## Ac2AuPd5 (space group P4/mmm)
r²SCAN results
volume: 20.2 Å³/atom

## Ti3WC4 (space group P63/mmc), (20-23) surface
PBEsol results
remark: perhaps lowered by a distortion
surface energy: 3.15 J/m2

## SnSbTe2I (space group P321), (0001) surface
r2SCAN+rVV10 results
surface energy: 0.10 J/m2

## Sc2Ga5RhO12 (space group P-1), carriers: electrons
HSE06 with spin-orbit coupling where it matters, at 300 K results
density-of-states mass of the electrons in HSE06: 1.79 mₑ

## (001)-oriented Nb3S5 surface (space group P4_2/n)
r²SCAN results
surface energy: 0.40 J/m2

## As3GaIn2 (space group I-4m2)
r²SCAN results
formation energy: -0.39 eV/atom

## O6Sn2Zr (space group Cmmm)
HSE06 results
magnetic moment: 0.00 μB/atom

## Hf2Se6Th (space group P-31m)
r2SCAN+D4 results
volume: 28.4 Å³/atom